Task: estimate the r2SCAN result for Ir segregant at the N-terminated Cu(111)/TiN(111) coincidence interface (most energetically favourable site, 1 impurity atom per 0.66 nm², cell matching 4:3, misorientation 30°, strain on TiN -2.4%/-2.4%) (remark: an idealized interface, with no sites tried inside the TiN).
Answer: r_min(Ir–Cu) measured from the solute 2.55 Å, Bader partial charge of the Ir impurity atom -0.66 e, m_Hirshfeld of the Ir solute 0.00 Bohr magnetons and V_Voronoi of the Ir solute 12.0 Å3